Simulation summary

r2SCAN+rVV10 predicts that a surface Si atom (bonded to 3 N, and to N of the adsorbate; 0.2 Å below the adsorbate-free surface's top heavy atom; one of 2 alike) beside reacted Ta(NMe2)5 (split into C8H23N4Ta (on N and Si), H (on N) and C2H6N (on Si)) on beta-Si₃N₄ (0001) (clean surface) (areal coverage of 0.67 per square nanometer) (remark: the surface is metastable, as it has a lower form; other products may be lower) has a Si-N bond length (min) of 1.68 Å, a Si-N bond length (max) of 1.79 Å and a Si–N bond length to the adsorbate of 1.84 Å.